Calculated properties

DFT-r2SCAN predicts that a (010) slab of WVO₄ [Pbcn, #60] (11.0 Å thin film) (remark: not the ground state) has a mean distance to the nearest neighbour of 1.863 Å, a distance between the film's outermost nuclei of 10.72 Å and a shortest distance between two atoms of 1.777 Å.

DFT (LDA) predicts that MgLaCu₂Ga₂ [P3̄m1, #164] has a density of states within about 0.2 eV of the Fermi level of 0.608 states/eV per atom.

r2SCAN+D3(BJ) gives the neutral sulfur vacancy (V_S) in GaAlSeS [P3m1, #156] (36-atom cell, μi = μi(pure element)) a formation energy of 4.4 eV.

PET-OMAD-S (machine-learned potential) gives Ga₃Al₃SbP₂As₃ [Cm, #8] a formation energy of -0.4 eV per atom.

optB86b-vdW gives the neutral carbon vacancy (V_C) in Nb₂CuC MAX phase (32-atom cell, μi = μi(pure element)) (remark: doubtful: it includes the strain energy of another functional's geometry) a formation energy of 2.3 eV.

DFT-r2SCAN predicts that a hafnium atom occupying a tantalum lattice site (Hf_Ta) (next to 4 Mo and 4 W) in ordered TaW₀.₇₅Mo₀.₂₅ [Pmmm, #47] (1/16 substitution) has a density of states within about 0.4 eV of the Fermi level of 0.809 states/eV per atom.

r2SCAN+SOC predicts that a nitrogen atom occupying a boron lattice site (N_B) (9-fold site) in Ba₂Pd₅B₄ [C2/m, #12] (1/12 substitution) has a density of states within about 0.4 eV of the Fermi level of 0.250 states/eV per atom.

DFT-r2SCAN gives the neutral calcium vacancy (V_Ca) in Ca₂LaFeO₆ [R3̄, #148] (calculated in a cell of 40 atoms) (remark: not the ground state) a computed widest gap near the Fermi level of 0.994 eV and a computed gap between filled and empty levels of 0.000 eV.

WC gives Pb₆Cd₂TeSSe₆ [I4mm, #107] (remark: doubtful: it includes the strain energy of another functional's geometry) an energy of mixing from Pb3CdSSe3 and Pb3CdTeSe3 in the P4mm structure of 5.001 meV/atom.

TASK predicts that Rb₃AsS₄ [I4̄3m, #217] has an electron effective mass of 1.23 electron masses.

r2SCAN+rVV10 gives the neutral phosphorus vacancy (V_P) (next to 3 Cu) in Sr₂CoCuP₂ [P6̄m2, #187] (calculated in a cell of 24 atoms) (remark: doubtful) a net spin moment of the cell of 4.584 μB.

r2SCAN+SOC predicts that a zinc atom occupying a silver lattice site (Zn_Ag) in BaSr₂Ag₆ [P6/mmm, #191] (1/18 substitution) (remark: doubtful: it includes the strain energy of another functional's geometry) has a substitution energy of 0.1 eV.